First-principles data

compound	symmetry	theory	calculated band gap E_g [eV]
WHfS4	#156	DFT-PBE	0.00